DFT results

DFT (PBE) predicts that HfZr3O8 (P1) has a mass density of 6.969 g/cm^3, a ⟨dNN⟩ of 2.075 Å, a lattice parameter a of 5.088 Å, a cell parameter along the b axis of 5.117 Å, a c of 5.309 Å and a mean Hf–neighbor distance (7 nearest neighbors) of 2.158 Å.